Computed values

| Formula | Symmetry | Case | Functional | Softest optical mode frequency at q = 0 (negative if unstable) [cm⁻¹] |
|---|---|---|---|---|
| orthorhombic Ta₂Ni₂Sn | Cmmm | on the lattice of Zr2Ni2Sn | DFT-PBEsol | 52.51 |
| tetragonal ScRh₂Ag | P4/mmm | - | PET-OMat-S (machine-learned potential) | 92.96 |